{"compound": "InAlWO₆", "space_group": "P3̄1c", "method": "DFT (PBEsol)", "hole mass (harmonic mean over directions) [m_e]": 1.747, "shear modulus (Hill average) [GPa]": 82.90, "Young's modulus (Hill average) [GPa]": 215.0, "elastic constant C11 [GPa]": 339.3, "elastic constant C12 [GPa]": 143.0}
{"compound": "Na₂HgSiS₃Te", "space_group": "Cm", "method": "DFT (PBEsol)", "hole mass (harmonic mean over directions) [m_e]": 0.931, "shear modulus (Hill average) [GPa]": 11.08, "Young's modulus (Hill average) [GPa]": 29.74, "Poisson's ratio (Hill average)": 0.342, "longitudinal speed of sound in a polycrystal [km/s]": 3.330}
{"compound": "SnHfSi₂O₈", "space_group": "C2/m", "method": "r2SCAN meta-GGA", "hole mass (harmonic mean over directions) [m_e]": 1.549}
{"compound": "Sr₄Cl₃FAt₄", "space_group": "I4̄2m", "method": "BEEF-vdW", "remark": "doubtful", "hole mass (harmonic mean over directions) [m_e]": 0.956}
{"compound": "Lu₂Si₂O₇", "space_group": "Fd3̄m", "method": "r2SCAN meta-GGA", "hole mass (harmonic mean over directions) [m_e]": 1.347}
{"compound": "RbCsZnO₂", "space_group": "I4mm", "method": "r²SCAN+D3(BJ)", "remark": "doubtful", "hole mass (harmonic mean over directions) [m_e]": 1.942}
{"compound": "Li2TiF6", "space_group": "P-31m", "method": "vdW-DF2", "hole mass (harmonic mean over directions) [m_e]": 2.196, "shear modulus (Hill average) [GPa]": 40.76, "Young's modulus (Hill average) [GPa]": 101.1, "elastic constant C11 [GPa]": 110.0, "elastic constant C12 [GPa]": 32.75}
{"compound": "YSbO₄", "space_group": "I4₁/a", "method": "r2SCAN meta-GGA", "remark": "doubtful", "hole mass (harmonic mean over directions) [m_e]": 4.497}